## Pb2ZrTiO6 (No. 123), initialized in the P4/mmm phase
DFT-PBE results
elastic Debye temperature: 450.9 K

## rock-salt RbBr
PW91+SOC results
mean electron mass: 0.38 m_e

## FeNiB (No. 69)
LDA (VWN) results
net moment: 0.44 μB/atom

## ferroelectric LiNbO3 (R3c), +2.4% biaxial strain in the (11-20) plane, other dimensions held
HSE06@PBE results
calculated smallest direct gap: 5.397 eV
observed: unstrained LiNbO3 (R3c): smallest direct gap = 4.3 eV (single crystal, 298 K, direct transition)

## PbCdSeTe (No. 160)
DFT-PBEsol results
bulk modulus: 54 GPa

## LiMnPO4 (No. 148)
PW91 results
remark: not the ground state
calculated band gap: 1.97 eV

## BaSr2Ti3O9 (No. 123), uniaxial strain ∥ [110]: +1.5%
rigid-ion Morse (force field) results
energy relative to the unstrained cell: 2.102 meV/atom
uniaxial stress, positive in tension: 3.599 GPa

## W2Mo2S5Se3, two-dimensional structure, uniaxial ΔL/L0 = +1.2% along the in-plane direction orthogonal to a shortest lattice vector
optB88-vdW results
remark: doubtful
ionization energy: 5.35 eV

## SnAsGe2 (No. 25)
DFT-PBE results
calculated band gap: 0.00 eV

## NaAuC2N2 (No. 148), (0001) in-plane biaxial strain of +1%
HSE06@PBE results
calculated smallest direct gap: 2.186 eV

## Sn2Sb2SeTe4 (No. 8)
DFT-PBE results
volume: 33.7 Å³/atom

## EuTe (No. 225), uniaxial strain ∥ [111]: -2%
DFT-PBE results
mean Fermi velocity: 1.665 10⁵ m/s
largest spin moment on one atom: 6.791 μB
observed: unstrained EuTe (NaCl type, Fm-3m): ordered moment = 6.94 μB (for Eu, extrapolated to 0 K)

## ScGaN2 (No. 10)
DFT-PBEsol results
mean electron mass: 0.35 m_e

## Ga5AsSb4 (No. 160)
DFT (r2SCAN) results
remark: doubtful: it includes the strain energy of another functional's geometry
energy of formation: -0.25 eV/atom

## CoAg3 (No. 187)
EAM (force field) results
elastic constant C44: 34.01 GPa
Poisson's ratio (Hill average): 0.346
longitudinal speed of sound in a polycrystal: 4.163 km/s
transverse speed of sound in a polycrystal: 2.022 km/s
elastic Debye temperature: 270.3 K

## GeBi4Te7 (No. 164)
vdW-DF results
volume: 36.9 Å³/atom